(111)-oriented bcc In surface, 8.6 Å thick by DFT-LDA (remark: doubtful: it includes the strain energy of another functional's geometry) -> E_surf 0.53 J/m^2 [experiment: In (I4/mmm): mean surface energy 0.6 J/m²]
(110)-oriented L10 NiPd surface (P4/mmm), 7.5 Å thick by GGA-PBEsol -> E_surf 2.09 J/m^2
(110)-oriented fcc Pt surface, 6.9 Å thick by r²SCAN -> E_surf 2.05 J/m^2 [experiment: Pt (Fm-3m): mean surface energy 2.28 J/m² (at the melting point)]
C54 TiSi2 (Fddd), (100) surface, 3.6 Å film by DFT-LDA -> E_surf 2.31 J/m^2
(0001)-oriented GaMoSi surface (P3₂12), 8.8 Å thick by PET-OMAD-S (machine-learned potential) -> E_surf 2.17 J/m^2
(112̄0)-oriented Al₂CTe surface (R3m), 7.3 Å thick by WC (remark: doubtful: it includes the strain energy of another functional's geometry) -> E_surf 0.64 J/m^2
(110)-oriented GeHfTe₄ surface (Cmc2₁), 11.5 Å thick by GGA-PBE -> E_surf 0.50 J/m^2
melonite (NiTe₂), (101̄0) face, 10.0 Å thick by GGA-PBE -> E_surf 0.41 J/m^2
(111)-oriented AgAl₃ surface (Pm3̄m), 14.1 Å thick by EAM (force field) -> E_surf 0.95 J/m^2
cinnabar CdTe (P3121), (10-10) surface, 5.2 Å film by GGA-PBEsol -> E_surf 0.16 J/m^2
(010)-oriented ordered Hg₀.₂₅Zn₀.₇₅S surface (Cm), 5.8 Å thick by SevenNet-0 (machine-learned potential) -> E_surf 0.31 J/m^2
V2SeS (Pmmn), (100) surface, 4.8 Å film by SevenNet-0 (machine-learned potential) -> E_surf 0.76 J/m^2
PdNi2 (P-3m1), (10-10) surface, 11.4 Å film by GGA-PBE (remark: doubtful) -> E_surf 1.70 J/m^2
(112̄0)-oriented ordered HgS₀.₅Se₀.₅ surface (P3m1), 10.6 Å thick by PET-OMAD-S (machine-learned potential) -> E_surf 0.17 J/m^2
(001)-oriented MoSi2-type AlAu₂ surface, 13.1 Å thick by r²SCAN (remark: doubtful: it includes the strain energy of another functional's geometry) -> E_surf 1.32 J/m^2
HfZr2CN2 (Immm), (001) surface, 9.8 Å film by revPBE (remark: doubtful: it includes the strain energy of another functional's geometry) -> E_surf 2.12 J/m^2
(010)-oriented IrNiSi₂ surface (Pmc2₁), 12.0 Å thick by PET-OMat-S (machine-learned potential) -> E_surf 2.55 J/m^2
(112̄0)-oriented ordered GaP₀.₆As₀.₄ surface (R3m), 5.9 Å thick by GGA-PBE -> E_surf 0.70 J/m^2
(112̄0)-oriented ordered Na₀.₅K₀.₅Cl surface (R3̄m), 10.6 Å thick by GGA-PBE -> E_surf 0.25 J/m^2
In2S2Se (C2), (100) surface, 4.9 Å film by PBEsol+D3(BJ) (remark: doubtful: it includes the strain energy of another functional's geometry) -> E_surf 0.61 J/m^2
(001)-oriented HfO₂ surface (Pbca), 5.1 Å thick by GGA-PBEsol -> E_surf 1.65 J/m^2
(010)-oriented AgMo surface (P2₁/m), 6.1 Å thick by GGA-PBE (remark: doubtful: it includes the strain energy of another functional's geometry) -> E_surf 1.81 J/m^2
(110)-oriented Fe₂NiPt surface (Pmmm), 6.4 Å thick by MACE-MPA-0 (machine-learned potential) -> E_surf 1.79 J/m^2
(112̄0)-oriented BaSi₂ surface (P6/mmm), 10.2 Å thick by PET-OMAD-S (machine-learned potential) -> E_surf 0.45 J/m^2